Computed values

| crystal | space group | system | method | result |
|---|---|---|---|---|
| Sc$_{4}$InAlN$_{6}$ | P3m1 | Hg substituting for In, 1-in-4 replacement | DD-RSH-CAM | computed E$_{LUMO}$ − E$_{HOMO}$ 0.000 eV |
| KAuTe | P6$_{3}$/mmc | - | DFT-PBEsol | computed E$_{LUMO}$ − E$_{HOMO}$ 0.000 eV |
| In6GaP4As3 | P1 | - | DFT-PBEsol | computed E$_{LUMO}$ − E$_{HOMO}$ 0.151 eV |
| ordered Hf$_{0.25}$Zr$_{0.5}$Ti$_{0.25}$O$_{2}$ | C2/m | neutral Zr-site vacancy, 36-site supercell | DD-r2SCANH | computed E$_{LUMO}$ − E$_{HOMO}$ 2.833 eV; net spin magnetic moment per cell 4 Bohr magnetons; largest on-site spin moment 1.099 Bohr magnetons |